The band of the bend of OH bonded to Hf (mixed with the torsion of OH bonded to Si; one mode per cell) at the reacting site after the step Hf-O-H* + ZrCl4 → Hf-O-ZrCl3* + HCl (earlier: HfCl4 binds at O-H and loses Cl as HCl, then H2O replaces the grafted group's Cl with OH, releasing HCl (three times)) on Q³ α-cristobalite SiO₂(101) surface (4.9 SiOH nm⁻²) (1.6 nm² per periodic cell) was studied in r2SCAN+rVV10 (remark: the product may have lower forms), where its relative weight of the specified vibration in the band equals 67 %.